First-principles data

At the GGA-PBEsol level, a neutral O interstitial in Y2TaNbO8 in C2 (24-atom cell, from the pure elements) (remark: doubtful: it includes the strain energy of another functional's geometry) shows a defect formation enthalpy ΔHf of 1.24 eV. At the GGA-PBEsol level, a neutral selenium-site vacancy (V_{Se}) in cubic Cd4Se3S in P-43m, #215 (32-atom cell, chemical potentials of the pure elements) shows a defect formation enthalpy ΔHf of 2.80 eV.